Computed values

gaseous CF3CH2OCF2CHF2, name: 1,1,2,2-tetrafluoroethyl 2,2,2-trifluoroethyl ether / ωB97M-V//ωB97X-D3(BJ) / cation relaxation energy (E$_{relaxed}$ − E$_{neutral}$ geometry): -1.37 eV
gaseous AlH(OH)2, name: hydridodihydroxoaluminium / ωB97M-V//ωB97X-D3(BJ) (remark: a structure keeps a stray imaginary mode) / cation relaxation energy (E$_{relaxed}$ − E$_{neutral}$ geometry): -0.87 eV
gaseous RhCp(PMe3), name: (cyclopentadienyl)(trimethylphosphine)rhodium / ωB97M-V//ωB97X-D3(BJ) (remark: a ground state's spin is unsure) / cation relaxation energy (E$_{relaxed}$ − E$_{neutral}$ geometry): -0.35 eV / ΔE for anion relaxation from the neutral equilibrium structure: -0.25 eV
gaseous HfCp(NH2)2, name: diamido(cyclopentadienyl)hafnium / ωB97M-V//ωB97X-D3(BJ) / cation relaxation energy (E$_{relaxed}$ − E$_{neutral}$ geometry): -0.32 eV
gaseous RuCl2(NH2), name: amidodichlororuthenium / ωB97M-V//ωB97X-D3(BJ) / cation relaxation energy (E$_{relaxed}$ − E$_{neutral}$ geometry): -0.13 eV
gaseous Hf(NEt2)4, name: tetrakis(diethylamido)hafnium / ωB97M-V//ωB97X-D3(BJ) / cation relaxation energy (E$_{relaxed}$ − E$_{neutral}$ geometry): -0.51 eV
gaseous Si(O)Me, name: methyloxosilicon / ωB97M-V//ωB97X-D3(BJ) / cation relaxation energy (E$_{relaxed}$ − E$_{neutral}$ geometry): -0.82 eV / ΔE for anion relaxation from the neutral equilibrium structure: -0.25 eV
gaseous RuI(CO)3, name: tricarbonyliodoruthenium / ωB97M-V//ωB97X-D3(BJ) / cation relaxation energy (E$_{relaxed}$ − E$_{neutral}$ geometry): -0.74 eV / ΔE for anion relaxation from the neutral equilibrium structure: -0.18 eV
gaseous GeF4(NMe3), name: tetrafluoro(trimethylamine)germanium / ωB97M-V//ωB97X-D3(BJ) / change in cation energy upon optimization from the neutral structure to loosely bound fragments: -2.76 eV
gaseous MnH(CO)5, name: pentacarbonylhydridomanganese / ωB97M-V//ωB97X-D3(BJ) / cation relaxation energy (E$_{relaxed}$ − E$_{neutral}$ geometry): -0.47 eV
gaseous Hf(SiH3)4, name: tetrakis(silyl)hafnium / ωB97M-V//ωB97X-D3(BJ) / E(cation//rearranged cation) − E(cation//neutral): -2.28 eV / ΔE for anion relaxation from the neutral equilibrium structure: -0.26 eV
gaseous MoCl(OMe), name: chloro(methoxo)molybdenum / ωB97M-V//ωB97X-D3(BJ) / cation relaxation energy (E$_{relaxed}$ − E$_{neutral}$ geometry): -0.48 eV / ΔE for anion relaxation from the neutral equilibrium structure: -0.40 eV
gaseous MgFCl, name: chlorofluoromagnesium / ωB97M-V//ωB97X-D3(BJ) / cation relaxation energy (E$_{relaxed}$ − E$_{neutral}$ geometry): -0.34 eV / ΔE for anion relaxation from the neutral equilibrium structure: -0.41 eV
gaseous HfBr4, name: hafnium tetrabromide / ωB97M-V//ωB97X-D3(BJ) / cation relaxation energy (E$_{relaxed}$ − E$_{neutral}$ geometry): -0.52 eV / ΔE for anion relaxation from the neutral equilibrium structure: -0.47 eV
gaseous GaF3(thf), name: trifluoro(tetrahydrofuran)gallium / ωB97M-V//ωB97X-D3(BJ) / change in cation energy upon optimization from the neutral structure to loosely bound fragments: -1.21 eV
gaseous AlBr3(OMe2), name: tribromo(dimethyl ether)aluminium / ωB97M-V//ωB97X-D3(BJ) / cation relaxation energy (E$_{relaxed}$ − E$_{neutral}$ geometry): -0.73 eV